* La6BiSe5 (C2/m), (010) surface, 19.5 Å film: HSE06 hybrid DFT electron work function 2.21 eV
* ZrRhCuIn(110) surface (#216), 6.8 Å thin film: r2SCAN meta-GGA electron work function 4.05 eV
* Mg$_{14}$GaSn (#187), neutral Ga antisite on the Mg site ($\mathrm{Ga_{Mg}}$) (next to 12 Mg), 32-atom supercell, elemental reference states: r2SCAN meta-GGA defect formation enthalpy ΔH$_{f}$ -0.39 eV
* Zr$_{3}$Ti$_{2}$TaN$_{6}$ (#12): HSE06 hybrid DFT electronic DOS in a window of about ±0.4 eV centered on the Fermi energy 0.339 states/eV per atom
* NbW$_{3}$S$_{4}$Te$_{4}$ (#6), Cl on the S site ($\mathrm{Cl_{S}}$) (site 2 of 4), 1 of 8 replaced: rVV10 electronic DOS in a window of about ±0.4 eV centered on the Fermi energy 0.353 states/eV per atom
* AgCuNiSn (Ama2), (010) surface, 4.5 Å film: HSE06 hybrid DFT (remark: doubtful: it includes the strain energy of another functional's geometry) surface formation energy 0.83 J m⁻²
* BaMgZn$_{2}$Ga$_{2}$ (#164), neutral vacant Ba site ($\mathrm{Va_{Ba}}$), 24-atom supercell, elemental reference states: HSE06 hybrid DFT (remark: doubtful: it includes the strain energy of another functional's geometry) defect formation enthalpy ΔH$_{f}$ 2.76 eV
* HfTa2V3C6 (P4mm), neutral V vacancy (site 1 of 3), 48-atom cell: r2SCAN meta-GGA electronic DOS in a window of about ±0.4 eV centered on the Fermi energy 0.370 states/eV per atom
* BaMgAu (#187), La on the Ba site ($\mathrm{La_{Ba}}$), 1 of 8 replaced: optB88-vdW electronic DOS in a window of about ±0.4 eV centered on the Fermi energy 0.718 states/eV per atom
* Hf2ZrMo3N6 (P-62m), (10-10) surface, 4.4 Å film: vdW-DF-C09 (remark: doubtful: it includes the strain energy of another functional's geometry) surface formation energy 2.95 J m⁻²
* Hf3Rh2CuGaAl2 (Cm), Ge substituting for Al, 1 in 6: HSE06 hybrid DFT (remark: doubtful: it includes the strain energy of another functional's geometry) energy of substitution 0.16 eV
* HfPt$_{6}$Cu (#123), Zn on the Cu site ($\mathrm{Zn_{Cu}}$), 1 of 4 replaced: HSE06 hybrid DFT electronic DOS in a window of about ±0.4 eV centered on the Fermi energy 0.588 states/eV per atom
* Mg$_{4}$HfZr$_{3}$Cu$_{3}$AgIn$_{4}$ (#160): PET-OMAD-S (machine-learned potential) bulk modulus 86 GPa
* Ag2AlGaS4 (C2/m): r2SCAN meta-GGA (remark: doubtful) electron effective mass m* 0.38 mₑ
* ordered Al$_{0.75}$Ga$_{0.25}$PS$_{3}$Se (#1): DFT (PBEsol) electron effective mass m* 0.70 mₑ
* La$_{4}$Pt$_{2}$AuPb (#25): DFT (PBEsol) electronic DOS in a window of about ±0.4 eV centered on the Fermi energy 0.775 states/eV per atom, excess enthalpy over a mechanical mixture of Pmm2 La$_{4}$Au$_{3}$Pb and Pmm2 La$_{4}$Pt$_{3}$Pb 9.661 meV per atom